Calculated properties

Task: estimate the PW6B95-D3(BJ)//ωB97X-D3(BJ) result for the vapor-phase conversion of Sn(CH₃)₄ and CH₃ into Sn(CH₂)(CH₃)₃ and CH₄ by an abstraction mechanism (remark: the same calculation in ωB97M-V missed its lab check on activation energies).
Answer: 298 K activation enthalpy for the doublet channel measured from the separated-reactant asymptote 43.7 kJ mol⁻¹

Q: What does PW6B95-D3(BJ)//ωB97X-D3(BJ) give for the gas-phase ligand exchange TaH3Cp2 + SiH3N(CH3)2 → TaH2(N(CH3)2)Cp2 + SiH4 (remark: not checked against measurements)?
A: The ΔH‡(298 K) relative to separated reactants on the singlet surface is 109.6 kJ mol⁻¹.

Q: What does r2SCAN-D4//ωB97X-D3(BJ) give for the Si(CH₂)(CH₃)₃ + HCl abstraction channel of the gas-phase Cl + Si(CH₃)₄ reaction (remark: the same calculation in ωB97M-V missed its lab check on activation energies; the saddle lies below the separated products)?
A: The 298 K activation enthalpy for the doublet channel measured from the separated-reactant asymptote is -47.9 kJ mol⁻¹.

Q: What does PBE0-D3(BJ)//ωB97X-D3(BJ) give for the gas-phase ligand swap Nb(N(CH₃)₂)5 + SiH₂Cl₂ → Nb(N(CH₃)₂)4Cl + SiH₂ClN(CH₃)₂ (remark: not checked against measurements)?
A: The ΔH‡(298 K) relative to separated reactants on the singlet surface is 12.6 kJ mol⁻¹.